Computed values

Compound  Space group  Functional  Result
tetragonal LaPaSe4  P4/mmm  r2SCAN+rVV10  mean Bader basin volume V_Bader of La 21.1 Å³; mean Bader basin volume V_Bader of Pa 20.2 Å³; mean Bader basin volume V_Bader of Se 30.8 Å³
Sc2RhGe3  Cm  r²SCAN  mean Bader basin volume V_Bader of Sc 11.6 Å³; mean Bader basin volume V_Bader of Rh 21.5 Å³; mean Bader basin volume V_Bader of Ge 20.2 Å³
monoclinic Ba2Ag5AmS6  C2/m  r²SCAN  mean Bader basin volume V_Bader of Ag 20.1 Å³; mean Bader basin volume V_Bader of Ba 26.2 Å³; mean Bader basin volume V_Bader of Am 20.1 Å³; mean Bader basin volume V_Bader of S 26.1 Å³
tetragonal Zr4AlSi  I422  r²SCAN  mean Bader basin volume V_Bader of Zr 19.1 Å³; mean Bader basin volume V_Bader of Al 19.6 Å³; mean Bader basin volume V_Bader of Si 25.2 Å³
Fr2MgF4  I4/mmm  r²SCAN  mean Bader basin volume V_Bader of Fr 36.2 Å³; mean Bader basin volume V_Bader of Mg 4.8 Å³; mean Bader basin volume V_Bader of F 14.9 Å³
monoclinic Ba3Mg7In4  C2/m  r²SCAN  mean Bader basin volume V_Bader of Ba 30.2 Å³; mean Bader basin volume V_Bader of Mg 15.2 Å³; mean Bader basin volume V_Bader of In 54.6 Å³
NaBa5Pd2  Immm  r²SCAN  mean Bader basin volume V_Bader of Na 46.7 Å³; mean Bader basin volume V_Bader of Ba 43.8 Å³; mean Bader basin volume V_Bader of Pd 46.4 Å³
cubic Gd3Ni6Al2  Im-3m  r²SCAN  mean Bader basin volume V_Bader of Gd 19.1 Å³; mean Bader basin volume V_Bader of Ni 16.3 Å³; mean Bader basin volume V_Bader of Al 10.9 Å³
orthorhombic Mg2RhIn3  Pmma  r²SCAN  mean Bader basin volume V_Bader of Mg 7.5 Å³; mean Bader basin volume V_Bader of Rh 25.8 Å³; mean Bader basin volume V_Bader of In 28.5 Å³
SrPdZn2Al  Imm2  r²SCAN  mean Bader basin volume V_Bader of Sr 18.9 Å³; mean Bader basin volume V_Bader of Pd 28.2 Å³; mean Bader basin volume V_Bader of Zn 20.0 Å³; mean Bader basin volume V_Bader of Al 13.9 Å³
tetragonal YPd6Au2  P42/mnm  r²SCAN  mean Bader basin volume V_Bader of Y 12.8 Å³; mean Bader basin volume V_Bader of Pd 16.3 Å³; mean Bader basin volume V_Bader of Au 18.8 Å³
tetragonal TlAgI2  I4/mcm  r2SCAN+rVV10  mean Bader basin volume V_Bader of Tl 29.8 Å³; mean Bader basin volume V_Bader of Ag 22.8 Å³; mean Bader basin volume V_Bader of I 39.6 Å³
tetragonal SrY  P4/nmm  r²SCAN  mean Bader basin volume V_Bader of Sr 36.2 Å³; mean Bader basin volume V_Bader of Y 48.4 Å³
monoclinic Na3Ni2ScO6  C2/m  r2SCAN+U  mean Bader basin volume V_Bader of Na 7.6 Å³; mean Bader basin volume V_Bader of Ni 8.0 Å³; mean Bader basin volume V_Bader of Sc 8.2 Å³; mean Bader basin volume V_Bader of O 13.1 Å³
hexagonal Ni4Sb3As  P-6m2  r²SCAN  mean Bader basin volume V_Bader of Ni 12.4 Å³; mean Bader basin volume V_Bader of Sb 20.9 Å³; mean Bader basin volume V_Bader of As 19.1 Å³
monoclinic Cs2HgI4  P21/m  r2SCAN+rVV10  mean Bader basin volume V_Bader of Cs 41.5 Å³; mean Bader basin volume V_Bader of Hg 27.5 Å³; mean Bader basin volume V_Bader of I 54.8 Å³
triclinic CuMgP2O7  P-1  r2SCAN+U  mean Bader basin volume V_Bader of Cu 10.3 Å³; mean Bader basin volume V_Bader of Mg 4.7 Å³; mean Bader basin volume V_Bader of P 2.7 Å³; mean Bader basin volume V_Bader of O 13.9 Å³
Sr3Zn3Al2  Cmcm  r²SCAN  mean Bader basin volume V_Bader of Sr 21.7 Å³; mean Bader basin volume V_Bader of Zn 30.9 Å³; mean Bader basin volume V_Bader of Al 25.1 Å³
K3La2CeS6  C2/m  r2SCAN+rVV10  mean Bader basin volume V_Bader of K 21.4 Å³; mean Bader basin volume V_Bader of La 21.4 Å³; mean Bader basin volume V_Bader of Ce 20.7 Å³; mean Bader basin volume V_Bader of S 35.6 Å³
Ca2Ir5B4  Fmmm  r²SCAN  mean Bader basin volume V_Bader of Ca 12.5 Å³; mean Bader basin volume V_Bader of Ir 19.0 Å³; mean Bader basin volume V_Bader of B 8.0 Å³
LaMg9Ag3  C2/m  r²SCAN  mean Bader basin volume V_Bader of La 28.8 Å³; mean Bader basin volume V_Bader of Mg 12.3 Å³; mean Bader basin volume V_Bader of Ag 47.2 Å³
m-MgB12C2  -  r²SCAN  mean Bader basin volume V_Bader of Mg 5.1 Å³; mean Bader basin volume V_Bader of B 6.5 Å³; mean Bader basin volume V_Bader of C 13.5 Å³
EuMg5As4  P-3m1  r²SCAN  mean Bader basin volume V_Bader of Eu 21.1 Å³; mean Bader basin volume V_Bader of Mg 6.8 Å³; mean Bader basin volume V_Bader of As 43.0 Å³
monoclinic Fe4Pd5Pt2  C2/m  r²SCAN  mean Bader basin volume V_Bader of Fe 10.5 Å³; mean Bader basin volume V_Bader of Pd 15.7 Å³; mean Bader basin volume V_Bader of Pt 18.0 Å³